At the r2SCAN level, Cl_O in low-density a-InGaZnO₄ (4.75 g/cm³) (O site, original bond lengths 2.06 Å (Zn), 2.07 Å (In), 2.09 Å (In)) (remark: a learned potential made the glass; not checked against measurements; one site in one model; one of its charges may have a lower form; the ion has left its site, so it's more like an interstitial near a neutral vacancy; includes a lasting rearrangement of the glass) shows a (+1/−1) CTL below the CBM of -0.33 eV. At the HSE06 level, missing oxygen atom in amorphous In-Ga-Zn oxide with In, Ga and Zn in the atomic ratio 2:1:1 (average over sites) (remark: a learned potential made the glass; not checked against measurements; the RPA puts such levels lower in energy; some of its traps are shallow in r2SCAN, and may ionise in a larger cell) shows a (+2/0) CTL below the CBM of -0.29 eV.